Calculated properties

| compound | system | method | result |
|---|---|---|---|
| P21/c monoclinic phase of Hf0.5Zr0.5O2 with Eu dopants at 18.8% of cation sites and charge-neutralizing O vacancies at 4.69% of sites | stress-free, one quasi-random Hf13Zr13Eu6O61 cell | r2SCAN+rVV10 | average AIM (Bader) charge of Eu 2.20 e; average AIM (Bader) charge of Hf 2.72 e; average AIM (Bader) charge of Zr 2.66 e; average AIM (Bader) charge of O -1.36 e |
| P21/c monoclinic phase of HfO2 with Eu dopants at 12.5% of cation sites and charge-neutralizing O vacancies at 3.12% of sites | stress-free, one quasi-random Hf28Eu4O62 cell | r2SCAN+rVV10 | average AIM (Bader) charge of Eu 2.20 e; average AIM (Bader) charge of Hf 2.71 e; average AIM (Bader) charge of O -1.37 e |